Calculated properties

formula & case & method & mean NN distance [angstrom] & film thickness (nucleus to nucleus) [angstrom] & shortest interatomic distance [angstrom] \\
\hline
WC-type MoC (11-20) & slab thickness = 4.3 Å & DFT (PBEsol) & 2.061 & 2.663 & 2.022 \\